{"compound": "BaSrTa2N2O4", "space_group": "No. 8", "method": "SOGGA11-X", "R(589 nm) [%]": 16.72, "refractive index at a wavelength of 589 nm": 2.384, "optical constant k at λ = 589 nm": 0.000, "refractive index at a wavelength of 193 nm": 2.484, "optical constant k at λ = 193 nm": 0.895}
{"compound": "YZr5In6", "space_group": "No. 71", "method": "SevenNet-l3i5 (machine-learned potential)", "remark": "without LO-TO splitting", "maximum zone-center phonon frequency (no LO-TO splitting) [cm⁻¹]": 166}
{"compound": "ZnMnSiO5", "space_group": "No. 2", "system": "neutral Mn(Zn), simulation box of 32 atoms", "method": "HSE06 hybrid DFT", "remark": "not the ground state", "calculated largest energy gap near the Fermi level [eV]": 2.122, "calculated E_LUMO − E_HOMO [eV]": 2.122, "total magnetization of the cell [μ_B]": 17, "largest local magnetic moment (spin contribution) [μ_B]": 4.253}
{"compound": "CaPb3", "space_group": "No. 221", "system": "neutral Ca(Pb), supercell of 32 atoms, under calcium-rich conditions", "method": "rev-vdW-DF2", "E_f [eV]": -0.8}
{"compound": "Fe3Ir", "space_group": "No. 225", "system": "Co(Fe) (next to 8 Fe), 1 of 24 replaced", "method": "PBEsol+DMFT", "long-time d-shell moment in the paramagnet (maximum over sites) [μ_B]": 2.454, "largest unscreened (instantaneous) d-shell local moment [μ_B]": 2.719}
{"compound": "Ti6CON", "space_group": "P42nm", "method": "DFT (PBEsol)", "bulk elastic modulus [GPa]": 206}
{"compound": "RhBiSe", "space_group": "No. 198", "system": "Pt(Rh), 1 of 8 replaced", "method": "DFT (PBEsol)", "energy of substitution [eV]": 0.2}
{"compound": "NaCdPS4", "space_group": "No. 82", "system": "(100) surface, 12.8 Å slab", "method": "DFT (PBEsol)", "electron affinity [eV]": 3.6}
{"compound": "Ga4As3Sb", "space_group": "No. 121", "system": "neutral Vac(Ga), 40-site supercell, all Δμ = 0 relative to the elemental phases", "method": "HSE06 hybrid DFT", "remark": "doubtful: it includes the strain energy of another functional's geometry", "E_f [eV]": 3.6}
{"compound": "Ge2Si3C5", "space_group": "No. 44", "system": "two-dimensional (2D) nanosheet, 1 ML", "method": "r²SCAN+rVV10", "remark": "doubtful", "energy of cleavage [J m⁻²]": 0.4}
{"compound": "Y2Ge3N4O3", "space_group": "No. 113", "system": "(100) surface, 11.7 Å slab", "method": "r²SCAN+D3(BJ)", "calculated direct band gap [eV]": 2.559}
{"compound": "Sr2FeNiO6", "space_group": "No. 225", "system": "neutral Fe(Ni), simulation box of 40 atoms", "method": "HSEsol", "largest local magnetic moment (spin contribution) [μ_B]": 3.320}
{"compound": "Pb4SnS5", "space_group": "I4/m", "system": "(100) surface, 9.3 Å film", "method": "DFT-LDA", "remark": "doubtful: the cells may differ in a second way, such as a distortion that only some of them made, so their differences needn't come from the stated change", "electron affinity [eV]": 3.9}
{"compound": "3R delafossite YCuO2", "method": "GW (G0W0 from r²SCAN)", "calculated largest energy gap near the Fermi level [eV]": 3.655, "calculated E_LUMO − E_HOMO [eV]": 3.655, "expt.": "YCuO2 (phase not stated): optical gap 3.5 eV"}
{"compound": "ZrNiAuAl", "space_group": "No. 187", "system": "Li(Ni), 1 of 8 replaced", "method": "MACE-MPA-0 (machine-learned potential)", "energy of substitution [eV]": 0.8}
{"compound": "PbRuTeO6", "space_group": "No. 149", "system": "(11-20) surface, 5.3 Å slab", "method": "HLE16", "magnetic moment [μB/atom]": 0.0}
{"compound": "InZnVF6", "space_group": "No. 149", "system": "(11-20) surface, 8.0 Å slab", "method": "HSE06 hybrid DFT", "calculated energy gap [eV]": 3.3}
{"compound": "LaAuCu2", "system": "(11-20) surface slab, approximately 9 Å thick, indexed in the unit cell of the ordered structure", "method": "r2SCAN meta-GGA", "work function [eV]": 3.7}
{"compound": "KLuO2", "space_group": "No. 194", "system": "neutral H(i), simulation box of 32 atoms", "method": "DFT (PBEsol)", "total magnetization of the cell [μ_B]": 0.938, "largest local magnetic moment (spin contribution) [μ_B]": 0.077}
{"compound": "TiS5", "space_group": "Cmcm", "system": "sheet, 1 layer", "method": "rVV10", "ΔEf [eV/atom]": -0.6}
{"compound": "SrSnS2", "space_group": "No. 11", "method": "GW (G0W0 from r²SCAN)", "calculated direct band gap [eV]": 0.980}
{"compound": "Ta2Ir6B", "space_group": "Fm-3m", "system": "Hf substituting for Ta, 1 in 8", "method": "HSE06 hybrid DFT", "DOS within ~0.4 eV of EF [states/eV per atom]": 0.338}
{"compound": "SrMgPd5P2", "space_group": "No. 123", "system": "Se(P), 1 of 8 replaced", "method": "PET-OMat-S (machine-learned potential)", "energy of substitution [eV]": 0.3}
{"compound": "CoAl2TeO8", "space_group": "No. 65", "method": "HSE12s", "calculated energy gap [eV]": 2.2}
{"compound": "Zr4Ag", "space_group": "I4/mmm", "system": "Cd substituting for Ag, 1 in 5", "method": "r2SCAN meta-GGA", "length of lattice vector a [Å]": 3.195, "cell length c [Å]": 21.62, "average nearest-neighbor distance at the 12-coordinate dopant site [Å]": 3.106, "relative change in volume per atom [%]": 0.580}
{"compound": "TiTaC", "space_group": "No. 160", "system": "neutral Vac(C) (site 1 of 2), simulation box of 24 atoms", "method": "HSEsol", "DOS within ~0.4 eV of EF [states/eV per atom]": 0.428}
{"compound": "Ge3Si", "space_group": "No. 5", "method": "DFT (PBEsol)", "calculated largest energy gap near the Fermi level [eV]": 0.606, "calculated E_LUMO − E_HOMO [eV]": 0.606}
{"compound": "Ba2Pt5Ga4", "space_group": "No. 69", "system": "neutral Vac(Pt) (site 2 of 3), 33-site supercell, all Δμ = 0 relative to the elemental phases", "method": "PET-OMAD-S (machine-learned potential)", "E_f [eV]": 1.5}
{"compound": "orthorhombic PtSi", "system": "Pd(Pt), 25% Pd substitution", "method": "optB88-vdW", "DOS within ~0.4 eV of EF [states/eV per atom]": 0.252}
{"compound": "Sc4Ru3Ga", "space_group": "No. 166", "system": "(10-10) surface, 5.2 Å slab", "method": "r2SCAN meta-GGA", "mean NN distance [Å]": 2.526, "z_max − z_min of the slab's atomic positions [Å]": 4.534, "minimum atomic pair distance r_min [Å]": 2.371}
{"compound": "ScIrAl2", "space_group": "Cmcm", "system": "(001) surface, 10.5 Å film", "method": "r2SCAN meta-GGA", "DOS within ~0.2 eV of EF [states/eV per atom]": 0.495}
{"compound": "Sc2Au2Zn3", "space_group": "No. 12", "system": "neutral Zn(i), 28-site supercell, all Δμ = 0 relative to the elemental phases", "method": "r2SCAN meta-GGA", "E_f [eV]": 0.7}